Computed values

DFT-r2SCAN run on B2CCo2Sc in I4/mmm, no. 139 finished: net moment = 0.00 μB/atom
DFT-r2SCAN run on COs6Sc2 in Fm-3m, no. 225, wavelength: 633, thickness: 10 finished: least plasma energy over polarisations = 4.65 eV, reflectance at 633 nm = 54 %, plasmonic quality −ε1/ε2 at 633 nm = 0.31, lightness L* = 72, redness a* = 11, yellowness b* = -4